Simulation summary

Task: estimate the rev-vdW-DF2 result for O abstraction from HCHO* forming CH2* and O* on Mo(110) functionalized with 2.3 acac per nm² (1.75 nm² cell, acac: acetylacetonate) (remark: this method missed its lab check on clean surfaces' barriers; the layer has a lower arrangement that the search missed).
Answer: activation barrier from the adsorbed reactant 0.52 eV

Task: estimate the rev-vdW-DF2 result for *CH3CH2OH → *CH3CHOH + *H on Ru(0001) predosed with chlorine to 5.9 atoms nm⁻² (periodic surface cell of 1.02 square nanometres) (remark: this method missed its lab check on clean surfaces' barriers).
Answer: activation barrier from the adsorbed reactant 0.93 eV, reverse activation barrier from the separately adsorbed products 0.63 eV and energy of the transition state less that on the clean surface, both relative to the gas 0.15 eV

Task: estimate the optB88-vdW//rev-vdW-DF2 result for the reaction AlH3(N(CH3)3)* → AlH3* + N(CH3)3* on Ir(111) precovered with 3.1 acac per nm² (1.61 nm² cell, acac: acetylacetonate) (remark: the same calculation in rev-vdW-DF2 missed its lab check on clean surfaces' barriers; a bond is so stretched that an adsorbate may be little more than its pieces; the layer rearranges into a higher form than its reference, and a lower one may exist; an adsorbed state may be short-lived; it may split as it lands; the layer has a lower arrangement that the search missed; the barrier may be far too high, as the path may not begin at the reactant's lowest pose; the search may have missed a lower arrangement of the layer; only an estimate, as no saddle converged).
Answer: activation barrier from the adsorbed reactant 1.51 eV

Q: What does optB88-vdW//rev-vdW-DF2 give for the dissociation of adsorbed PF3 into adsorbed PF2 and F on Rh(100) (remark: the same calculation in rev-vdW-DF2 missed its lab check)?
A: The activation barrier from the adsorbed reactant is 0.93 eV and the energy of the transition state relative to the gas-phase reactant is -0.92 eV.